Computed values

I1 Li1 O4 (I4<sub>1</sub>/a), 2D sheet, number of layers: 1 | r²SCAN+D4 | theoretical minimum direct energy gap 3.471 eV
Al6 As8 Ga1 In1 (Imm2) | DFT (r2SCAN) | formation energy per atom -0.57 eV per atom
MnP-type chromium(III) phosphide(100) surface, 5.3 Å thick layer | DFT (PBEsol) (remark: doubtful) | electron work function 5.06 eV
Ge1 Si2 Sn1 (Cm) | DFT (r2SCAN) | formation energy per atom 0.10 eV per atom
HfTeS2, Cl substituting for Te in a sheet, 25% Cl | RPBE (remark: doubtful) | electron work function 5.07 eV
Pb5S3SeTe (R3m), (11-20) surface, 6.4 Å film | DFT (PBE) (remark: doubtful: it includes the strain energy of another functional's geometry) | surface energy 0.42 J/m2
Mg3Zn5O8 (Imm2), neutral Zn-on-Mg antisite (site 2 of 3), 32-atom cell | DFT (r2SCAN) | average outward relaxation of the first-neighbor shell around the defect 0.017 Å | maximum displacement of a host atom from its unrelaxed position 0.023 Å
Ag1 Cu1(110) surface (P4/nmm), 4.0 Å thick layer | DFT (r2SCAN) (remark: doubtful: the k-mesh, or the interpolation on it, may be too coarse) | density of states within about 0.2 eV of the Fermi energy 0.272 states/eV per atom
As1 Nb2 P1(010) surface (Imm2), 6.9 Å thick layer | PW91 | density of states within about 0.2 eV of the Fermi energy 0.648 states/eV per atom
Pb2 S2 Sn1 Te1 (P3m1), S<sub>Sn</sub><sup>×</sup>, vs. pure elements, 24 atoms/cell | DFT (PBE) | defect formation enthalpy ΔH<sub>f</sub> 1.77 eV
C1 Hf2 N1(010) surface (Pmmn), 6.9 Å thick layer | DFT (r2SCAN) | electron work function 2.76 eV
BeCl2 (P-3m1) | r²SCAN+D4 | theoretical minimum direct energy gap 6.934 eV
Cd1 Hg1 S2 (Cm), v<sub>Hg</sub><sup>×</sup> (site 2 of 3), vs. pure elements, 36 atoms/cell | DFT-LDA (remark: doubtful: it includes the strain energy of another functional's geometry) | defect formation enthalpy ΔH<sub>f</sub> 3.16 eV
O6 Sn5 Zn1 (Pmm2) | SevenNet-0+D3(BJ) (machine-learned potential) | atomic volume 16.4 Å³ per atom
Al8 Cu3 Ir1 (C222), Zn<sub>Al</sub> (next to 11 Al, 2 Cu and 2 Ir), 12.5% Zn-doped | WC | density of states within about 0.4 eV of the Fermi energy 0.385 states/eV per atom
vanadium difluoride (VF<sub>2</sub>) (P4<sub>2</sub>/mnm), (001) face, 6.6 Å thick layer | DFT (PBE) | electron work function 2.58 eV